formula & symmetry & system & theory & V/N [Å³/atom] \\
\hline
O8 Pt1 S1 Se1 & Cm, #8 & ε_biax = +0.8% in the (010) plane & rVV10 & 13.9 \\
Ta2MoCB2 & Pm & - & PBEsol & 11.4 \\